{"compound": "zincite (OZn)", "system": "Co replacing Zn, neutral defect with 3 unpaired electrons", "method": "PBEsol", "shortest Co–O distance around Co (×4) [angstrom]": 1.96}
{"compound": "HfF4 surface with (100) orientation", "system": "ligand transfer F* + Sn(acac)2 → acac* + SnF(acac), which hands acac to a top Hf atom (originally bonded to 6 F), A = 1.52 nm² per surface cell", "method": "RPBE//r2SCAN+rVV10", "remark": "r2SCAN+rVV10 missed its lab check on barriers; a lower path may exist; a more strongly bound state lies off this path; no saddle was found", "highest overall barrier between any state and a later state, with the desorption step counted [eV]": 0.42}
{"compound": "hydroxylated (001) face of anatase-phase TiO2 bearing 4.7 terminal OH groups per square nanometer", "system": "surface O atom (bonded to Ti, and to Ti of the adsorbate; 0.1 Å above the adsorbate-free surface's top heavy atom; one of 2 alike) beside the adsorbed product of the step (O)2Ti(NMe2)2* + H2O → (O)2Ti(NMe2)(OH)* + HNMe2 (earlier: Ti(NMe2)4 binds at O-H and loses NMe2 as HNMe2, then the grafted group loses NMe2 as HNMe2 to another O-H), surface coverage 0.78 nm⁻²", "method": "r2SCAN ΔSCF on r2SCAN+rVV10 geometries", "remark": "its lab check passed, but had no case like this; the real surface's full reconstruction is left out; one NMe2 had taken a further hydrogen beforehand, which the equation doesn't show; the product may have lower forms", "O 1s binding energy (referenced to the vacuum level of the adsorbate-free surface, calibrated to one measured line) [eV]": 536.25, "O 1s core-level shift with respect to the substrate line [eV]": 0.60, "O 1s initial-state shift vs. the substrate line [eV]": 0.18, "core-hole screening contribution to the O 1s BE shift relative to the substrate signal [eV]": 0.42}
{"compound": "the gas-phase silylation NbBr5 + Si2Cl6 → Nb(SiCl3)Br4 + SiBrCl3", "method": "ωB97X-D3(BJ)", "remark": "an atom bridges the metal and another atom in the product", "r(Nb–Si) for the bond formed in the first product [angstrom]": 2.57, "MBO(Nb–Si) for the new bond in the first product": 0.92, "Hirshfeld charge of Nb in the first product [e]": 0.51}
{"compound": "Cu", "space_group": "Fm-3m", "system": "cleavage through a sheet of Mn on Cu sites in the (100) plane, 3.92 Mn per nm² or 1 per 4 primitive cells of the plane, neutral cell, cut between atomic planes 1.79 Å apart", "method": "r2SCAN", "remark": "not checked against measurements", "change in work of separation per Mn solute atom vs. the undoped crystal, without surface relaxation [eV]": -0.03, "theoretical cohesive strength for rigid-block separation [GPa]": 23.0, "relative change in cohesive strength (peak traction) vs. the pure crystal [%]": -2.5}
{"compound": "beta-Ga2O3", "space_group": "C2/m, monoclinic", "system": "Be replacing Ga, 4-fold O-coordinated Ga site, mean distance 1.84 Å, total magnetic moment 2 μB for q = +1 and 1 μB for q = 0", "method": "HISS + one-dimensional multiphonon theory with HSE06 coupling", "remark": "the same atoms are lower as another defect; the host also self-traps holes; such values missed their lab check badly, and real capture can be far faster", "direct multiphonon-emission cross section for valence-band hole capture at 300 K, q = 0 [cm²]": 9.7e-16}
{"compound": "gaseous AsMe2", "system": "name: dimethylarsenic", "method": "binary-encounter-Bethe (BEB) theory on G0W0 levels//ωB97X-D3(BJ)", "remark": "not checked against measurements", "⟨σ_ion v⟩ for Maxwellian electrons at kT_e = 2 eV [m³/s]": 5.6e-16, "⟨σ_ion v⟩ for Maxwellian electrons at kT_e = 3 eV [m³/s]": 3.6e-15, "⟨σ_ion v⟩ for Maxwellian electrons at kT_e = 5 eV [m³/s]": 1.9e-14, "⟨σ_ion v⟩ for Maxwellian electrons at kT_e = 10 eV [m³/s]": 8.8e-14}
{"compound": "sinoite (N2OSi2)", "system": "diffusion of interstitial Co, path: the lowest for long-range travel along one line, charge +1", "method": "r2SCAN", "remark": "a rival form or path lies close; the supercell may bias an open shell's anisotropy; not checked against measurements", "lowest principal value of the elastic dipole difference, saddle point minus orientation-averaged ground state (positive = expansive) [eV]": 3.9, "middle principal value of the elastic dipole difference between the transition state and the orientational average of the ground state, positive for expansion [eV]": 4.2, "max. principal value of the migration dipole tensor, transition state minus orientational average of the ground state (> 0 for expansion) [eV]": 8.0}
{"compound": "β-ZrF4(100) plus one ZrF4 formula unit", "system": "reaction Zr* + F* + HI(g) → ZrI* + HF(g) at the added Zr atom (originally bonded to 6 F), A = 1.54 nm² per surface cell", "method": "rev-vdW-DF2//r2SCAN+rVV10", "remark": "not checked against measurements", "reaction energy for uptake of the ligand [eV]": 0.37}
{"compound": "cubic Y2O3", "space_group": "Ia-3", "system": "F on O's site next to a vacancy of Y, charge -1, spin 1/2, on the Y site with 6 O at a mean 2.28 Å, about C1 symmetry, nucleus: Y with 6 O at 2.11 to 2.40 Å, 2.4 Å from the atom with the most spin", "method": "PBEsol on HSE06 geometries", "remark": "this charge is never the stable one", "spin-up minus spin-down electron count in the atom's Voronoi cell [electrons]": -0.006}
{"compound": "monoclinic HfO2", "space_group": "P2_1/c, monoclinic", "system": "Ba replacing Hf adjacent to Zr replacing Hf, charge -1, spin 1/2, about C1 symmetry, nucleus: O with 3 Hf at 2.05 to 2.12 Å, 2.66 Å from the atom with the most spin", "method": "HSE06", "remark": "this charge is never the stable one", "Fermi contact hyperfine coupling a_iso of ¹⁷O [MHz]": -5.99, "uniaxial hyperfine constant b of the oxygen-17 nucleus (A∥ = a + 2b) [MHz]": -4.01, "¹⁷O nuclear quadrupole coupling e²Qq/h [MHz]": -0.72, "asymmetry parameter η": 0.82, "spin-up minus spin-down electron count in the atom's Voronoi cell [electrons]": 0.022, "s contribution to the site's PAW-sphere spin magnetisation [electrons]": 0.001}
{"compound": "Si2Ta", "space_group": "P6_222, hexagonal", "system": "one H atom captured by the Si monovacancy", "method": "RPBE on rescaled r2SCAN geometries", "remark": "not checked against measurements", "log₁₀(N_vac/N_host) for a trapped H fraction of 0.5 at T = 100 °C": -13.4, "log₁₀(N_vac/N_host) for a trapped H fraction of 0.5 at T = 400 °C": -7.7, "log₁₀(N_vac/N_host) for a trapped H fraction of 0.5 at T = 800 °C": -5.1}